| Formula | System | Theory | Remark | Result |
|---|---|---|---|---|
| aqueous reaction with reactants HF and GeH(OH)(SiH$_3$)$_2$ and products H$_2$ and GeF(OH)(SiH$_3$)$_2$ | in pure water, 1 M undissociated molecules, continuum solvation only | PBE0-D3(BJ)/SMD//B3LYP-D4 | checked against only a few measurements; the continuum hydrates HF too weakly | ΔG$_{rxn}$ at 25 °C -37.5 kJ/mol |
| Li-Ti co-doped wurtzite AlN with 8.33% Li and 16.7% Ti on the cation sites | zero stress, one Al$_{36}$Ti$_8$Li$_4$N$_{48}$ special quasirandom structure (SQS) | r²SCAN | not checked against measurements | lattice parameter a 3.161 Å; cell length c 4.971 Å |